DFT results

Formula & Case & Method & Remark & Binding energy Eb referenced to an isolated H atom, positive for a bound state, for the Fermi level at the valence band maximum of amorphous InGaZnO4 [eV] & Detachment energy of hydrogen as a free atom when the Fermi level lies at midgap of amorphous InGaZnO4 [eV] & Binding energy of H relative to a free H atom (positive if bound), Fermi level at the CBM of amorphous InGaZnO4 [eV] \\
\hline
Al on Ga's site with added H near the interface of amorphous SiO2 on amorphous InGaZnO4 & 0.3 Å into the amorphous InGaZnO4 from interface 1 & HSE06 & one site in one model; not checked against measurements & 5.68 & 4.37 & 3.06 \\